Simulation summary

[MACE-MPA-0 (machine-learned potential)] Hf₂TiGeO₈ in No. 47, neutral Va_Hf defect (site 1 of 2), supercell size: 36 atoms, reference: pure elements: E_form = 14.99 eV
[HSE06] Ti₄Mo in No. 2, neutral Ti_Mo defect, 30-atom supercell, Ti-rich conditions (remark: doubtful: it includes the strain energy of another functional's geometry): E_form = 0.47 eV
[r2SCAN] BaPdCu5P2 in P4/mmm, neutral P vacancy, 36-atom cell, from the pure elements: E_form = 2.18 eV
[PET-OMat-S (machine-learned potential)] Rh₂Pt₃ in No. 139, neutral Pt_Rh defect, 45-atom supercell, Rh-rich conditions: E_form = 0.07 eV
[r2SCAN] ScHfPt₆ in No. 123, neutral Va_Hf defect, supercell size: 32 atoms, reference: pure elements (remark: doubtful: it includes the strain energy of another functional's geometry): E_form = 5.28 eV
[MS0] Au13Ag3 in Amm2, neutral Ag-on-Au antisite (site 7 of 7), 32-atom cell, Au-rich (remark: doubtful: it includes the strain energy of another functional's geometry): E_form = 0.01 eV
[PET-MAD-S 1.6 (machine-learned potential)] MgY₂In₉ in No. 123, neutral Va_Y defect, supercell size: 24 atoms, reference: pure elements: E_form = 2.33 eV
[r2SCAN+rVV10] Zr3Ti3NiSb2 in P31m, neutral Ti vacancy, 27-atom cell, from the pure elements: E_form = 2.67 eV